First-principles data

[r2SCAN with HSE06 band edges] YAG (Y3Al5O12) (Ia-3d), Br on O's site, in the growth that favours it most, with chemical potentials relative to the elements of -2.37 eV for Br and -5.5 eV for O (remark: not checked against measurements): formation energy with Fermi level at valence band top (charge +2) = -1.48 eV, formation energy with Fermi level at valence band top (charge +1) = -0.38 eV, formation energy with Fermi level at valence band top (charge -1) = 11.57 eV, formation energy with Fermi level in mid gap = 2.75 eV
[r2SCAN with HSE06 band edges] YAl3N4 (Cm), As on Y's site, an ordered alloy, in the growth that favours it most, with chemical potentials relative to the elements of -0.75 eV for As and -2.89 eV for Y (remark: the host itself is unstable; the chemical potentials are unsure; not checked against measurements): formation energy with Fermi level at valence band top (charge -1) = 6.01 eV, formation energy with Fermi level at valence band top (charge -2) = 9.85 eV
[r2SCAN+rVV10 with HSE06 band edges] 2H-molybdenum(IV) telluride, B at the Mo position (B_Mo), optimal growth conditions for doping, B at -0.23 eV and Mo at -0.92 eV on a chemical-potential scale where the pure elements are 0 (remark: a lower state may be missing; not checked against measurements): formation energy with Fermi level at valence band top (charge -2) = 4.91 eV, formation energy with Fermi level at valence band top (charge -3) = 6.23 eV
[r2SCAN with HSE06 band edges] Ga3AlP4 (P-43m), Re on Ga's site, an ordered alloy, in the growth that favours it most, with chemical potentials relative to the elements of -0.13 eV for Re and -0.39 eV for Ga (remark: the defect may not keep this charge in a larger cell; not checked against measurements): formation energy with Fermi level at valence band top (charge +3) = 2.44 eV
[r2SCAN with HSE06 band edges] trigonal lithium metaniobate, W interstitial (W_i), optimal growth conditions for doping, W at 0 eV on a chemical-potential scale where the pure element is 0 (remark: a lower state may be missing; not checked against measurements): formation energy with Fermi level at valence band top (charge +1) = -1.00 eV
[hybrid DFT (HSE06)] ZrSiO4 (zirconium(IV) silicate) (I4_1/amd), Ru at the Zr position (Ru_Zr), chemical potentials referenced to the elemental phases (remark: a hybrid suits this metal reservoir poorly; not checked against measurements): formation energy with Fermi level at valence band top (charge -2) = 17.82 eV, formation energy with Fermi level at valence band top (charge -4) = 29.94 eV
[r2SCAN with HSE06 band edges] C-type dysprosium(III) oxide, Au interstitial (Au_i), optimal growth conditions for doping, Au at 0 eV on a chemical-potential scale where the pure element is 0 (remark: a lower state may be missing; an unsure finite-size correction; the guest's 4f shell is frozen; not checked against measurements): formation energy with Fermi level at valence band top (charge +4) = -1.31 eV, formation energy with Fermi level at valence band top (charge +3) = -0.98 eV
[r2SCAN+rVV10 with HSE06 band edges + a hydrogenic model with r2SCAN's band mass] BiSbTe3 (P2/m), Ba on Bi's site, an ordered alloy, in the growth that favours it most, with chemical potentials relative to the elements of -4.34 eV for Ba and -0.67 eV for Bi (remark: an unsure finite-size correction; not checked against measurements): formation energy with Fermi level at valence band top (charge 0) = 1.16 eV
[r2SCAN with HSE06 band edges] GaAl3P4 (P-43m), Pb at the Al position (Pb_Al), atomically ordered alloy, growth limit most favourable to defect formation, lead and aluminum chemical potentials of -0.04 and -1.44 eV, respectively, measured from the elements (remark: not checked against measurements): formation energy with Fermi level at valence band top (charge +1) = -0.26 eV, formation energy with Fermi level at valence band top (charge -1) = 3.82 eV, formation energy with Fermi level in mid gap = 0.89 eV
[r2SCAN with HSE06 band edges] Si2CN4 (Aea2), Fe on Si's site, with chemical potentials relative to the elements of -0.31 eV for Fe and -2.98 eV for Si (remark: the host itself is unstable; the chemical potentials are unsure; an unsure finite-size correction; not checked against measurements): formation energy with Fermi level at valence band top (charge -3) = 14.39 eV
[r2SCAN+rVV10 with HSE06 band edges] CdI2-type hafnium(IV) sulfide, Mn at the Hf position (Mn_Hf), optimal growth conditions for doping, Mn at -2.13 eV and Hf at -5.01 eV on a chemical-potential scale where the pure elements are 0 (remark: not checked against measurements): formation energy with Fermi level at valence band top (charge 0) = 0.58 eV, formation energy with Fermi level at valence band top (charge -1) = 1.63 eV, formation energy with Fermi level in mid gap = 0.58 eV
[hybrid DFT (HSE06)] ceria (cerium(IV) oxide) (Fm-3m), Hf at the Ce position (Hf_Ce), chemical potentials referenced to the elemental phases (remark: a hybrid suits this metal reservoir poorly; not checked against measurements): formation energy with Fermi level at valence band top (charge +3) = -2.82 eV, formation energy with Fermi level at valence band top (charge +2) = -1.88 eV
[r2SCAN with HSE06 band edges] luzonite Ga3AlAs4 (P-43m), Mo on Al's site, an ordered alloy, in the growth that favours it most, with chemical potentials relative to the elements of -0.36 eV for Mo and -0.99 eV for Al (remark: not checked against measurements): formation energy with Fermi level at valence band top (charge +2) = 1.99 eV, formation energy with Fermi level at valence band top (charge +1) = 1.48 eV, formation energy with Fermi level at valence band top (charge 0) = 2.43 eV, formation energy with Fermi level at valence band top (charge -1) = 3.74 eV, formation energy with Fermi level at valence band top (charge -2) = 5.87 eV, formation energy with Fermi level in mid gap = 2.31 eV
[r2SCAN+rVV10 with HSE06 band edges] Mg3CdTe4 (P-43m), Ru at the Mg position (Ru_Mg), atomically ordered alloy, growth limit most favourable to defect formation, ruthenium and magnesium chemical potentials of 0 and -1.44 eV, respectively, measured from the elements (remark: an unsure finite-size correction; not checked against measurements): formation energy with Fermi level at valence band top (charge +3) = 1.80 eV
[hybrid DFT (HSE06)] MgZnSe2 (P-4m2), Si interstitial (Si_i), ordered alloy, chemical potentials referenced to the elemental phases (remark: a lower state may be missing; the guest may have taken a host atom's site; not checked against measurements): formation energy with Fermi level at valence band top (charge +4) = -1.03 eV
[r2SCAN+rVV10 with HSE06 band edges + a hydrogenic model with r2SCAN's band mass] galena (PbS) (Fm-3m), interstitial Na, in the growth that favours it most, with chemical potentials relative to the elements of -1.24 eV for Na (remark: a lower state may be missing; not checked against measurements): formation energy with Fermi level at valence band top (charge 0) = 1.45 eV
[hybrid DFT (HSE06)] rhombohedral yttrium oxide fluoride (R-3m), Pt at the Y position (Pt_Y), chemical potentials referenced to the elemental phases (remark: a hybrid suits this metal reservoir poorly; not checked against measurements): formation energy with Fermi level at valence band top (charge -1) = 12.85 eV, formation energy with Fermi level at valence band top (charge -3) = 22.12 eV
[r2SCAN+rVV10 with HSE06 band edges] In4AsP3 (P-43m), Bi at the P position (Bi_P), atomically ordered alloy, growth limit most favourable to defect formation, bismuth and phosphorus chemical potentials of 0 and -0.62 eV, respectively, measured from the elements (remark: the defect may not keep this charge in a larger cell; not checked against measurements): formation energy with Fermi level at valence band top (charge +2) = 1.22 eV
[r2SCAN+rVV10 with HSE06 band edges] stibnite Sb2S3 (Pnma), interstitial P, in the growth that favours it most, with chemical potentials relative to the elements of 0 eV for P (remark: a lower state may be missing; not checked against measurements): formation energy with Fermi level at valence band top (charge +4) = -2.03 eV, formation energy with Fermi level at valence band top (charge +3) = -1.67 eV, formation energy with Fermi level at valence band top (charge +1) = 0.25 eV, formation energy with Fermi level at valence band top (charge 0) = 1.65 eV, formation energy with Fermi level at valence band top (charge -1) = 2.35 eV, formation energy with Fermi level at valence band top (charge -2) = 4.46 eV
[r2SCAN with HSE06 band edges] MgZn3Se4 (P-43m), Ta at the Mg position (Ta_Mg), atomically ordered alloy, growth limit most favourable to defect formation, tantalum and magnesium chemical potentials of -0.07 and -1.49 eV, respectively, measured from the elements (remark: not checked against measurements): formation energy with Fermi level at valence band top (charge +2) = -0.59 eV, formation energy with Fermi level at valence band top (charge +1) = 0.51 eV, formation energy with Fermi level in mid gap = 1.83 eV
[r2SCAN with HSE06 band edges] rhombohedral lanthanum aluminum oxide (R-3c), Au at the La position (Au_La), optimal growth conditions for doping, Au at 0 eV and La at -8.14 eV on a chemical-potential scale where the pure elements are 0 (remark: a lower state may be missing; not checked against measurements): formation energy with Fermi level at valence band top (charge 0) = 3.78 eV
[r2SCAN+rVV10 with HSE06 band edges] Al4Sb3As (P-43m), interstitial W, an ordered alloy, in the growth that favours it most, with chemical potentials relative to the elements of 0 eV for W (remark: a lower state may be missing; not checked against measurements): formation energy with Fermi level at valence band top (charge +2) = 2.67 eV, formation energy with Fermi level at valence band top (charge +1) = 3.02 eV, formation energy with Fermi level at valence band top (charge 0) = 3.81 eV, formation energy with Fermi level at valence band top (charge -2) = 7.58 eV, formation energy with Fermi level in mid gap = 3.73 eV
[r2SCAN with HSE06 band edges] C-type lanthanum(III) oxide, Pd interstitial (Pd_i), optimal growth conditions for doping, Pd at 0 eV on a chemical-potential scale where the pure element is 0 (remark: a lower state may be missing; not checked against measurements): formation energy with Fermi level at valence band top (charge +3) = -2.99 eV, formation energy with Fermi level at valence band top (charge +2) = -1.90 eV, formation energy with Fermi level at valence band top (charge +1) = 0.16 eV, formation energy with Fermi level at valence band top (charge 0) = 2.21 eV, formation energy with Fermi level at valence band top (charge -1) = 6.73 eV, formation energy with Fermi level at valence band top (charge -3) = 15.14 eV
[r2SCAN with HSE06 band edges + a hydrogenic model with r2SCAN's band mass] GaAl7N8 (Cm), Li interstitial (Li_i), ordered alloy, at the chemical-potential limit that minimizes the defect formation energy, μ_Li = -0.55 eV referenced to the element (remark: a lower state may be missing; not checked against measurements): formation energy with Fermi level at valence band top (charge 0) = 4.23 eV